| Compound | Method | Result |
|---|---|---|
| O/Os(1 ML)/Ag(111) (ε = -3%) | RPA (GPAW) | E$_{ads}$(O) at 1/4 ML -3.41 eV |
| O/Pd(111) at -2% strain | the mean of r2SCAN and BEEF-vdW | E$_{ads}$(O) at 1/4 ML -1.26 eV; oxygen adsorption energy for the coverage step from 1/4 to 1/2 ML -0.43 eV; energy of adsorption of additional oxygen from 1/2 up to 1 monolayer coverage 0.93 eV; change in work function at a coverage of 1/4 monolayer 0.55 eV; perpendicular O vibrational frequency at 1/4 ML 462 cm-1; layer inversion energy for the two outermost layers under adsorbed oxygen 0.00 eV per atom |
| substitutional tin impurity at the amorphous-Ti$_{0.50}$Si$_{0.50}$-on-Si contact (sample 7, atomic plane 1, Si site 1, first shell of 3 Ti and 3 Si) | r2SCAN (VASP, relaxed, k points: 4, spin orbit: False) | segregation energy relative to the bulk -0.05 eV; shift in the Schottky barrier for electrons -0.058 eV; added volume ΔV from the dopant 9.87 Å^3 |
| O$_{ads}$ on Rh/Ir(111) capped with one monolayer of Pt | the mean of r2SCAN and BEEF-vdW | E$_{ads}$(O) at 1/4 ML -0.61 eV; perpendicular O vibrational frequency at 1/4 ML 455 cm-1; layer inversion energy for the two outermost layers under adsorbed oxygen -0.23 eV per atom |